DFT results

We ran HISS+SOC on monoclinic ordered Na0.5Li0.5AgSrS2 (Cm, No. 8) (remark: doubtful: it includes the strain energy of another functional's geometry) and found that its energy relative to the composition-weighted average of NaLi3Sr2S4 and NaAg3Sr2S4 in their Cm forms is -6.973 meV atom⁻¹.